DFT-HSE06 predicts that Lu1 Nb1 O3 [Amm2] has a calculated direct gap Eg^dir of 2.24 eV and a bandgap calculated with spin–orbit coupling (SOC) of 2.21 eV.
DFT-HSE06 predicts that ordered KAs0.5P0.5 [P2_12_12_1] has a calculated direct gap Eg^dir of 1.54 eV, a theoretical density of 2.56 g/cm³ and an energy relative to competing phases of 9 meV per atom.
Boltzmann equation in r²SCAN gives Cr4Al [R-3m] (temperature: 300) (remark: without scattering by spins) an average lattice thermal conductivity at 300 K (r2SCAN) of 50.4 W m⁻¹ K⁻¹, a κ_lat along the lowest-conductivity axis (T = 300 K, BTE, r²SCAN) of 48.74 W m⁻¹ K⁻¹ and a ratio of maximum to minimum directional lattice thermal conductivity at 300 K from the Boltzmann transport equation with the r2SCAN functional of 1.05.
DFT-HSE06 gives Mo1 N2 Zn1 [P6_3mc] a calculated Eg of 0.56 eV.
r²SCAN+rVV10 predicts that Au1 Cu1 I4 Zn1 [I-4] has a modulus of rigidity (G) of 9 GPa and an elastic modulus of 24 GPa.
r²SCAN+rVV10 predicts that In4 Sb1 Te3 [Pm-3m] has a ratio of the second-largest to the largest principal plasma energy of 1, a solar absorptance of a flat surface of 42 %, a LSPR quality factor −ε′/ε″ (λ = 800 nm) of 0.00, a reflectance at 800 nm of 41 % and a polarization-dependent reflectance difference (800 nm) of 0 points.
DFT-r2SCAN gives ordered MoGe0.75Si0.25 [R3] an average volume per atom of 15.1 A^3/atom.
r²SCANh predicts that NaAu [Fm-3m] has an average volume per atom of 26.1 A^3/atom.
HSE06+D3 predicts that Bi2 O4 Pb1 [R-3m] has a calculated direct gap Eg^dir of 2.95 eV, a theoretical density of 8.58 g/cm³ and an energy relative to competing phases of 160 meV per atom.
DFT-HSE06 predicts that chalcopyrite ZnSnAs2 has a ΔEf of -0.25 eV atom⁻¹. Experiment gives ZnSnAs2 (I-42d) a formation enthalpy of -58.6 kJ/mol.
r²SCAN+rVV10 predicts that Hg2 In2 Se5 [C2] has a bulk modulus B0 of 35 GPa.
r²SCAN with independent particles and HSE06's gap, at long wavelengths predicts that K6LiCu3Si2As6 [R32] has a Δn(ω→0) in the IPA of 1.158 and an index of refraction n(λ → ∞) at the independent-particle level of 2.98.